Computed values

formula; system; functional; remark; oxygen-17 quadrupolar coupling C_Q [MHz]; EFG tensor asymmetry
non-crystalline InGaZnO4 formed by cooling at 3 kelvin per picosecond; "O atom (bonded to 1 In, 2 Ga and 1 Zn; to 1 In, 1 Ga and 1 Zn without the defect; 2.77 Å from the defect) at interstitial H (charge -1; as a hydroxyl; nearest metals Zn at 2.5 Å, Zn at 2.6 Å, Ga at 2.7 Å, Zn at 2.8 Å and Ga at 3.2 Å)"; DFT (r2SCAN); "such values missed their lab check; a learned potential made the glass; metals trap two of the electrons, and in HSE06 such forms are almost never as stable as charge +1; includes a lasting rearrangement of the glass"; -2.38; 0.64